Computed values

crystal	symmetry	system	theory	result
chalcopyrite BeSnAs2	I-42d	-	r2SCAN+rVV10	theoretical density 5.24 g cm⁻³; ΔE vs. competing phases -77 meV per atom; atomisation energy per atom 3.62 eV atom⁻¹
CuK₂P	Cmcm, No. 63	-	r2SCAN+rVV10	theoretical density 2.82 g cm⁻³; ΔE vs. competing phases -30 meV per atom; atomisation energy per atom 2.81 eV atom⁻¹
K10Co4O9	P1	-	DFT (r2SCAN)	theoretical density 2.94 g cm⁻³; ΔE vs. competing phases 11 meV per atom; atomisation energy per atom 3.65 eV atom⁻¹
ZnCo₈Zr₃	R3m, No. 160	-	DFT (r2SCAN)	theoretical density 8.34 g cm⁻³; ΔE vs. competing phases 29 meV per atom; atomisation energy per atom 4.87 eV atom⁻¹; DOS at EF 1.02 per eV per atom
Rh₂NiSr₂	Cmce, No. 64	-	DFT-PBEsol	theoretical density 6.92 g cm⁻³; ΔE vs. competing phases 40 meV per atom; DOS at EF 0.85 per eV per atom
GaCo₄Mn₂Ge	R3̄m, No. 166	-	DFT (r2SCAN)	theoretical density 8.85 g cm⁻³; ΔE vs. competing phases -6 meV per atom; atomisation energy per atom 4.27 eV atom⁻¹; DOS at EF 0.44 per eV per atom
MgCaF₄	C2/c, No. 15	-	DFT (r2SCAN)	theoretical density 3.18 g cm⁻³; ΔE vs. competing phases 36 meV per atom; atomisation energy per atom 5.22 eV atom⁻¹
Nb5Ge3H	I4/mcm	no spin	DFT (r2SCAN)	theoretical density 8.34 g cm⁻³; atomisation energy per atom 5.67 eV atom⁻¹; DOS at EF 0.428 per eV per atom
LaRuGe3	I4mm	-	DFT (r2SCAN)	theoretical density 7.62 g cm⁻³; ΔE vs. competing phases -41 meV per atom; atomisation energy per atom 5.03 eV atom⁻¹; DOS at EF 0.39 per eV per atom
AgLiO	I4/mmm, No. 139	-	DFT (r2SCAN)	theoretical density 5.49 g cm⁻³; ΔE vs. competing phases -6 meV per atom; atomisation energy per atom 3.55 eV atom⁻¹
Sr3MnTiO7	I4mm	-	DFT (r2SCAN)	theoretical density 5.30 g cm⁻³; ΔE vs. competing phases 11 meV per atom; atomisation energy per atom 5.81 eV atom⁻¹
ordered AlAs₀.₅P₀.₅	I4̄2d, No. 122	-	r2SCAN+rVV10	theoretical density 3.08 g cm⁻³; ΔE vs. competing phases 3 meV per atom; atomisation energy per atom 4.19 eV atom⁻¹
rubidium pentafluoroantimonate	Cmcm, No. 63	-	DFT (r2SCAN)	theoretical density 4.32 g cm⁻³; ΔE vs. competing phases -57 meV per atom; atomisation energy per atom 3.88 eV atom⁻¹
sulvanite-type copper vanadium telluride	P4̄3m, No. 215	-	r2SCAN+rVV10	theoretical density 6.25 g cm⁻³; ΔE vs. competing phases -26 meV per atom; atomisation energy per atom 3.69 eV atom⁻¹
Sn₂Fe₃Ge₃	P1̄, No. 2	-	DFT (r2SCAN)	theoretical density 7.42 g cm⁻³; ΔE vs. competing phases 278 meV per atom; atomisation energy per atom 3.78 eV atom⁻¹; DOS at EF 0.46 per eV per atom
Ir₂Ti₂La	I4/mmm, No. 139	-	DFT (r2SCAN)	theoretical density 10.26 g cm⁻³; ΔE vs. competing phases -53 meV per atom; atomisation energy per atom 6.39 eV atom⁻¹; DOS at EF 0.96 per eV per atom